Simulation summary

| crystal | symmetry | system | functional | remark | vacuum work function [eV] |
|---|---|---|---|---|---|
| TaFeSi | Pnma | (100) surface, 12.2 Å film | DFT (PBEsol) | - | 5.06 |
| Au2Al intermetallic | - | slab model of the (110) surface, ~10 Å thick, outermost Au replaced by Hg | HSE12s | - | 4.53 |
| Zr6Ga2Al intermetallic | P-62m, #189 | (10-10) slab, t_film = 13.0 Å | hybrid DFT (HSE06) | - | 3.61 |
| Ta2CN(110) slab | Cmc21, #36 | t_film = 8.2 Å | hybrid DFT (HSE06) | - | 2.89 |
| niobium ditelluride | - | Fe_Nb defect in a sheet, 1 in every 12 substituted | r²SCAN+rVV10 | doubtful: the cells may be in different spin or electronic states, so their differences needn't come from the stated change | 5.05 |
| Au3Zn intermetallic | P-6m2, #187 | (11-20) slab, t_film = 5.8 Å | HSEsol | - | 4.79 |
| ordered WSe0.5Te1.5 | Pm, #6 | ultrathin sheet, 2 ML | r²SCAN+D3(BJ) | doubtful | 4.43 |
| CaCu4Zn4 intermetallic | I4/m, #87 | (101) slab, t_film = 3.8 Å | DFT (LDA) | - | 4.22 |